DFT results

Formula; Symmetry; System; Method; Average distance between the defect C atom and 2 neighboring O atoms [Å]
HfO₂; Pca2₁, No. 29; C(O), C1-symmetric defect at the 4-fold O site, q = +3; RPBE at r²SCAN's lattice; 1.406